- [PO3(OH)]²⁻(aq), tetrahedral, singlet: B3LYP-D4/C-PCM with no outer waters P–O bond length for the oxo ligand 1.526 Å, P–OH distance 1.671 Å
- gaseous Ir(CO)(CNMe), name: carbonyl(methyl isocyanide)iridium: r2SCAN-D4//ωB97X-D3(BJ) (remark: not checked against measurements) vertical ionization potential 7.49 eV, EA (adiabatic) 1.73 eV, vertical detachment energy of the anion 2.47 eV
- Cu (Fm-3m), Si solute–vacancy exchange jump into a neighboring Cu site, 2.53 Å jump with fractional vector 0, 0.5, 0.5: LAK + a wind-force scattering model (remark: the same calculation in r2SCAN missed its lab check) electron-wind coefficient K = Z*_wind ρ for current along the jump (negative for a push along the electron flow) -376 μΩ cm
- polar Pca2₁ phase of Hf0.5Zr0.5O2 with 3.12 cat.% Sr and compensating vacancies on 1.56% of O sites, (001) film at +2% biaxial strain, one quasi-random Zr16Hf15SrO63 cell, single domain, axis 1 the long one and 3 along the polarization as counted from fluorite: r2SCAN+rVV10 (remark: not checked against measurements) C11 252 GPa, C22 352 GPa, C33 341 GPa, C23 104 GPa, C13 72 GPa, C12 76 GPa
- a-InGaZnO4 obtained at a quenching rate of 270 K ps⁻¹, Ga atom (neighbours O at 1.79, 1.86, 1.86 and 1.89 Å; nearest metal Zn at 3.11 Å), defect-free, quenched sample 2: r2SCAN ΔSCF (remark: not checked against measurements; a learned potential made the glass) XPS chemical shift ΔEb of the Ga 2p level relative to its mean in the defect-free film 0.24 eV
- free-standing (001) slab of monoclinic (P21/c) Hf0.5Zr0.5O2 with 4 cation layers, Hf and Zr in alternate planes, with 2 H2O taken up on each face per 27 Å² cell: r2SCAN+rVV10 (remark: not checked against measurements; sensitive to the arrangement of H) cation interlayer relaxation Δd_1,2 vs. bulk (counted from the higher-E_vac surface) 1.2 %, cation interlayer relaxation Δd_2,3 vs. bulk (counted from the higher-E_vac surface) 0.2 %, cation interlayer relaxation Δd_3,4 vs. bulk (counted from the higher-E_vac surface) 1.1 %
- MoO2 adsorbed on Mo(321): rev-vdW-DF2 shortest Mo-Mo bond length at the adsorbate/surface interface 2.42 Å, shortest interfacial O–Mo bond, adsorbate O to surface Mo 2.04 Å, longest Mo-O bond length in the adsorbate 2.02 Å
- Ge in place of one Si atom 0.6 Å below the Ni-terminated δ-Ni2Si(100) surface, axes b < a < c: RPBE on rescaled rev-vdW-DF2 geometries (remark: the same calculation in rev-vdW-DF2 missed its lab check on pure metals) impurity segregation energy, E(this site) − E(same site type 3.5 Å deep) -0.54 eV
- Nb (Im-3m), Al impurity: PBEsol on r2SCAN geometries (remark: the same calculation in r2SCAN missed its lab check on differences between solutes) Q_vac (equilibrium, from the most stable site) 3.34 eV
- free pair of neutral titanium and cadmium atoms, lowest electronic state found: scalar-relativistic r2SCAN (remark: the basis may hold a barely bound electron too tightly) energy of the highest occupied orbital at an internuclear distance of 0.25 Å -0.92 eV
- α-cristobalite SiO2(101) surface with a single-silanol density of 4.9 nm⁻², reaction O-AlMe2* + N2H4 → O-AlMe(NHNH2)* + CH4 (co-reactant's ligand exchange; following O-H* + AlMe3 → O-AlMe2* + CH4; the grafted Al is bonded to one O and one OH of the surface), 1.63 nm² cell: r2SCAN+rVV10 lower bound on the imaginary frequency of the transition state 713 cm⁻¹
- gaseous BH2(NEtMe), name: (ethylmethylamino)borane: B2GP-PLYP-D3(BJ)//ωB97X-D3(BJ) vertical ionization potential 9.49 eV
- amorphous In-Ga-Zn oxide (In:Ga:Zn = 2:1:1), In atom (neighbours O at 2.05, 2.13, 2.19, 2.24 and 2.36 Å; H at 1.91 Å; nearest metal Ga at 3.06 Å; 1.91 Å from the defect) at an O vacancy holding two H (charge 0; as two H on metals; the missing O was bonded to 3 In and 1 Zn; nearest metals In at 2.0 Å, In at 2.2 Å, In at 2.3 Å, Zn at 3.1 Å and Ga at 3.6 Å): r²SCAN (remark: not checked against measurements; a learned potential made the glass; with the core hole its sign may differ) In 1s binding energy shift without final-state effects, relative to the In average in the defect-free film 0.41 eV, initial-state In 1s core-level shift (CLS) from the same atom's binding energy in the pristine structure 0.45 eV
- non-crystalline Al2O3 with 7.2 surface OH groups per square nanometer, reaction OH* + aniline → NHPh* + H2O, 1.11 nm² cell: r2SCAN+rVV10 (remark: one patch of a glass that a learned potential made; the slab has a lower form) H–O separation at the saddle point for the bond that forms 1.21 Å, Al–N separation at the saddle point for the bond that forms 1.96 Å, dTS(N–H) of the bond cleaved in the reaction 1.31 Å, dTS(Al–O) of the bond cleaved in the reaction 2.01 Å, lower bound on the imaginary frequency of the transition state 953 cm⁻¹, zero-point energy of the transition state less that of the separated reactants -0.05 eV
- monoclinic CoGe (C2/m), r2SCAN structure, axes b < c < a: LAK Fermi velocity averaged over the Fermi surface 4.93 ×10⁵ m/s
- Si(111), with one H on each top Si atom, ordered monolayer of the alkyne C6H10 (Si-H* + R-C≡CH → Si-CH=CHR*, R = butyl): r2SCAN+rVV10 on rev-vdW-DF2 geometries (remark: this kind of calculation missed its lab check) surface density that minimises the energy per adsorbed molecule (3.13, 3.91 and 5.21 compared) 3.91 molecules/nm²
- amorphous 1:1:2 indium-gallium-zinc oxide, O atom (bonded to 1 Ga and 2 Zn; 3.43 Å from the defect) at interstitial H (charge -1; as a hydroxyl; nearest metals Zn at 2.3 Å, Zn at 2.5 Å, Zn at 2.6 Å, In at 2.9 Å and Zn at 2.9 Å): LAK on r2SCAN geometries (remark: such values missed their lab check; a learned potential made the glass; it may ionize in a larger cell; metals trap two of the electrons, and in HSE06 such forms are almost never as stable as charge +1; includes a lasting rearrangement of the glass) C_Q(¹⁷O) 4.35 MHz
- HfCl3 + Cl⁺ + 2e⁻ channel in the electron ionization of gas-phase HfCl4: ωB97M-V//ωB97X-D3(BJ) (remark: not checked against measurements) thermochemical threshold at 0 K 18.21 eV
- amorphous 3:2:1 indium-gallium-zinc oxide, Zn atom (neighbours O at 1.93, 1.99, 2.01 and 2.12 Å; H at 1.68 Å; nearest metal In at 3.06 Å; 1.68 Å from the defect) at interstitial H (charge 0; as H on metal; nearest metals Zn at 1.7 Å, Ga at 2.5 Å, In at 2.8 Å, Ga at 2.9 Å and In at 2.9 Å): r²SCAN (remark: a learned potential made the glass; the isotropic part lacks core polarization; this form is never the stable one in HSE06) ⁶⁷Zn Fermi contact coupling constant -65.6 MHz, ⁶⁷Zn HFC tensor principal value of least magnitude -44.0 MHz, zinc-67 principal hyperfine parameter A of intermediate magnitude -64.5 MHz, principal ⁶⁷Zn HFCC (largest in magnitude) -88.4 MHz
- C14 MgZn2, r2SCAN structure: LAK + Boltzmann transport with a constant mean free path (remark: the same calculation in r2SCAN missed its lab check; a component's sign depends on the scattering that is assumed) ordinary RH (B ∥ a, B → 0, 295 K) 6.94 ×10⁻¹⁰ m³/C, ordinary Hall resistivity per unit field ρH/B at 295 K for weak B along c (negative for electron-like conduction) -1.10 ×10⁻¹⁰ m³/C, direction-averaged ordinary low-field Hall coefficient RH at 295 K (negative for electrons) 4.26 ×10⁻¹⁰ m³/C
- monoclinic HfO2 (P21/c), Si on Hf's site next to a vacancy of O, charge -1, spin 1/2, on the O site with 3 Hf at a mean 2.08 Å, about C1 symmetry, nucleus: O with 3 Hf at 2.04 to 2.14 Å, 2.88 Å from the atom with the most spin: DD-PBE0 on HSE06 geometries isotropic ¹⁷O hyperfine constant A_iso -15.7 MHz, anisotropic ¹⁷O hyperfine coupling constant b (A∥ = a + 2b) -1.53 MHz, CQ(¹⁷O) -0.86 MHz, ∫(ρ↑ − ρ↓) dV over the atom's Voronoi cell 0.023 electrons
- HNEt2 adsorbed on a free monolayer of MoS2, coverage 0.72 per nm², intact: HSE06-D3//r2SCAN+rVV10 (remark: not checked against measurements) binding energy to the surface (negative if bound) -0.59 eV
- AlN(0001) surface with 3/4 of the topmost Al atoms terminated by NH2 and the remaining 1/4 by NH3, Al atom (bonded to 3 C, and to N of the surface) of intact adsorbed AlMe3, coverage 1.00 per nm²: PBEsol ΔSCF on r2SCAN+rVV10 geometries (remark: not checked against measurements; the slab has an unscreened polarization field) binding-energy shift ΔEB of the Al 2p3/2 level relative to Al with 3 C neighbors in gaseous Me3Al -3.10 eV
- the aqueous oxidation of the Si-H bond of SiH3-H by HO2⁻, 3 further explicit waters, etchant at 1 mol/L, multistep oxidation: LC-ωPBE-D3(BJ)/SMD//B3LYP-D4 (remark: this method missed its lab check; the change with temperature is unreliable) log10 of the Eyring rate constant per bond (s⁻¹) at 80 °C and 1 M etchant -3.5
- Langmuir–Hinshelwood step Al(CH3CH(CH2)CH3)2* + TiCl4* → Al(CH3CH(CH2)CH3)2Cl* + TiCl3* on the Al-terminated Al3Ti(110) slab: RPBE//rev-vdW-DF2 (remark: further bonds break past the saddle) activation energy relative to the separately adsorbed reactants 0.83 eV
- P42/nmc tetragonal Hf0.5Zr0.5O2, Be on 3.12% of cation sites, compensating O vacancies on 1.56% of O sites, clamped to the polar phase's (111) plane at 0% biaxial strain, in its own lowest orientation, one quasi-random Zr16Hf15BeO63 cell: DFT-LDA (remark: not checked against measurements) minimum pseudocubic lattice parameter 5.027 Å, pseudocubic lattice parameter bpc, with apc ≤ bpc ≤ cpc 5.039 Å, longest pseudocubic lattice constant 5.085 Å
- the reaction cyclo[CCH2CHCHCHCHCHCH]* → CH2CCHCHCHCHCHCH* on Al-terminated θ-CuAl2(001): harmonic transition-state theory on optB88-vdW//rev-vdW-DF2 (remark: the same calculation in rev-vdW-DF2 missed its lab check on barriers) lg(k_fwd/s⁻¹) at 200 °C 0.3, lg(k_fwd/s⁻¹) at 300 °C 2.6, lg(k_fwd/s⁻¹) at 400 °C 4.2, log₁₀ of the backward rate constant kb (s⁻¹) at 300 °C -4.6
- the gas-phase reaction AlMe2(OH) → AlMe2 + OH: PBE0-D3(BJ) (remark: not checked against measurements) BDE at 298 K 522.7 kJ/mol, reaction entropy at 298 K and 1 bar 144 J/(mol K)
- perovskite SrTiO3 with 1 Bi for Sr and 1 Li for Sr in 4 formula units, lowest arrangement found, stress-free, space group Pm, pseudocubic axes a ≤ b ≤ c, single domain at 0 K and fixed strain: GGA-PBEsol (remark: the same calculation in r2SCAN+rVV10 missed its lab check; the cell is polar, so this may be a frozen ferroelectric's response; omits the quantum motion that keeps real SrTiO3 non-polar) lowest eigenvalue of ε(0) 29.1, middle eigenvalue of ε_static 88.3, static dielectric constant κ along the highest-permittivity principal axis 93.0
- first transition state in the aqueous cleavage of the Si-O bond of Si(OSi(OH)3)2(OH)-OSi(OH)3 (a cluster model of SiO2) by acid hydrolysis with H3O⁺, 3 further explicit waters, etchant at 1 mol/L, associative path; at this point: Si-O forms: B3LYP-D4/C-PCM Si(central)–O(leaving) bond length 1.708 Å, magnitude of the imaginary vibrational frequency 115 cm⁻¹, bond-forming Si–O distance 2.320 Å, angle of the bond being formed to the leaving-group bond 177 °
- Ru (P6_3/mmc), yttrium on a ruthenium site at a coherent twin boundary (CTB) on (10-12): r²SCAN Y Bader charge, tighter site in the fault plane 1.38 e, Y nearest-neighbor distance, tighter site in the fault plane 2.624 Å, QTAIM charge of Y at a site remote from the fault 1.47 e, shortest interatomic distance to Y at a site far from the fault 2.745 Å, relaxation volume far from the fault 9.7 Å^3
- Ga vacancy near the interface of Al2O3 on GaN(0001), 1.6 Å into the GaN from interface 2, the N face, (000-1), of GaN against Al2O3, at a site bonded to 4 N: HISS (remark: one site in one model; shallow levels aren't counted; the defect moves or rebonds away from this site) preferred charge state in the p-type limit (Fermi level at the GaN VBM) 4 e, q(EF = E_CBM), GaN -3 e